First-principles data

Compound & Case & Method & Wiberg bond order between the central B and the leaving O & IAO atomic charge at the B centre [e] & q_IAO(leaving O) [e] \\
\hline
second transition state in the aqueous cleavage of the B-O bond of B(OH)2-OSi(OH)3 (a cluster model of borosilicate glass) by HF2⁻ & 2 further explicit waters, etchant at 1 mol/L, associative path; at this point: B-O breaks and H transfer & ωB97M-V/SMD//B3LYP-D4 & 0.29 & 0.98 & -0.86 \\